First-principles data

F at the Σ3(111)[1-10] coherent twin boundary in fcc Ir, segregant areal density 1.3 nm^-2 by RPBE (remark: the same calculation in r2SCAN missed its lab check) => segregation energy from its most stable site in bulk Ir (negative if bound) (most stable site) -0.27 eV